compound, space group, theory, result, experiment
rock-salt GeC, -, PBE+D3(BJ), crystallographic density Dx 6.870 g cm⁻³; average nearest-neighbor distance ⟨dNN⟩ 2.171 Å; a-axis length 4.342 Å; shortest distance between germanium and a neighbouring atom 2.171 Å, -
rock-salt YS, "Fm-3m, No. 225", PBEsol, crystallographic density Dx 4.941 g cm⁻³; average nearest-neighbor distance ⟨dNN⟩ 2.729 Å; a-axis length 5.458 Å; ⟨d⟩ from the Y site to its 6 NNs 2.729 Å, "density 4.92 g/cm³ (cubic), a = 5.466 Å (NaCl type)"
hexagonal GaInS2, "P6_3mc, No. 186", PBE+D3(BJ), crystallographic density Dx 4.338 g cm⁻³; average nearest-neighbor distance ⟨dNN⟩ 2.441 Å; a-axis length 3.722 Å; unit-cell edge length c 15.87 Å; ⟨d⟩ from the S site to its 3 NNs 2.441 Å, -
cubic MnTiSr2S6, "Fm-3m, No. 225", LDA, crystallographic density Dx 4.040 g cm⁻³; average nearest-neighbor distance ⟨dNN⟩ 2.455 Å; a-axis length 9.179 Å; ⟨d⟩ from the S site to its 2 NNs 2.295 Å, -
tetragonal SnH, "P4_2/mmc, No. 131", PBEsol, crystallographic density Dx 6.272 g cm⁻³; average nearest-neighbor distance ⟨dNN⟩ 2.139 Å; a-axis length 3.920 Å; unit-cell edge length c 4.126 Å; ⟨d⟩ from the Sn site to its 4 NNs 2.215 Å, -
rhombohedral Zn2PBr, "R3m, No. 160", PBE+D3(BJ), crystallographic density Dx 4.301 g cm⁻³; average nearest-neighbor distance ⟨dNN⟩ 2.361 Å; a-axis length 3.985 Å; unit-cell edge length c 20.35 Å; ⟨d⟩ from the P site to its 4 NNs 2.291 Å, -
monoclinic CaCdMg2S4, "Cm, No. 8", PBEsol, "crystallographic density Dx 2.745 g cm⁻³; average nearest-neighbor distance ⟨dNN⟩ 2.483 Å; a-axis length 15.16 Å; cell length b 4.151 Å; unit-cell edge length c 7.151 Å; ∠(a, c) of the conventional cell 117.7 degrees", -
Si3Sb4, P63/m, PBE, crystallographic density Dx 4.131 g cm⁻³; average nearest-neighbor distance ⟨dNN⟩ 2.646 Å; a-axis length 11.03 Å; unit-cell edge length c 4.363 Å; ⟨d⟩ from the Sb site to its 3 NNs 2.662 Å, -
hexagonal NbTaLi2P2F2, "P-6m2, No. 187", PBEsol, crystallographic density Dx 6.067 g cm⁻³; average nearest-neighbor distance ⟨dNN⟩ 2.244 Å; a-axis length 2.887 Å; unit-cell edge length c 44.10 Å; ⟨d⟩ from the F site to its 6 NNs 2.336 Å, -
PbSnO2S, Amm2, PBE, crystallographic density Dx 7.344 g cm⁻³; average nearest-neighbor distance ⟨dNN⟩ 2.314 Å; a-axis length 5.128 Å; cell length b 5.866 Å; unit-cell edge length c 5.863 Å; ⟨d⟩ from the Sn site to its 2 NNs 2.067 Å, -
hexagonal ReWSe4, "P-6m2, No. 187", PBE+D3(BJ), crystallographic density Dx 9.667 g cm⁻³; average nearest-neighbor distance ⟨dNN⟩ 2.530 Å; a-axis length 3.278 Å; unit-cell edge length c 12.66 Å; ⟨d⟩ from the W site to its 6 NNs 2.538 Å, -
rhombohedral SiGe, "R-3m, No. 166", LDA, crystallographic density Dx 3.991 g cm⁻³; average nearest-neighbor distance ⟨dNN⟩ 2.378 Å; a-axis length 3.897 Å; unit-cell edge length c 19.11 Å; ⟨d⟩ from the Si site to its 4 NNs 2.374 Å, -
trigonal PtVSe4, "P-3m1, No. 164", rev-vdW-DF2, crystallographic density Dx 7.487 g cm⁻³; average nearest-neighbor distance ⟨dNN⟩ 2.525 Å; a-axis length 3.635 Å; unit-cell edge length c 10.89 Å; ⟨d⟩ from the V site to its 6 NNs 2.541 Å, -
WMoTe4, P-6m2, rev-vdW-DF2, crystallographic density Dx 8.609 g cm⁻³; average nearest-neighbor distance ⟨dNN⟩ 2.734 Å; a-axis length 3.535 Å; unit-cell edge length c 14.09 Å; ⟨d⟩ from the Mo site to its 6 NNs 2.731 Å, -
rhombohedral NbCu2SbO6, "R-3, No. 148", PBE, crystallographic density Dx 6.414 g cm⁻³; average nearest-neighbor distance ⟨dNN⟩ 2.001 Å; a-axis length 5.262 Å; unit-cell edge length c 14.18 Å; mean first-shell distance ⟨R⟩ for the Cu site 2.286 Å, -
YHfCoNi, Pmc21, PBE, crystallographic density Dx 8.986 g cm⁻³; average nearest-neighbor distance ⟨dNN⟩ 2.615 Å; a-axis length 4.233 Å; cell length b 5.136 Å; unit-cell edge length c 6.546 Å; ⟨d⟩ from the Hf site to its 7 NNs 2.757 Å, -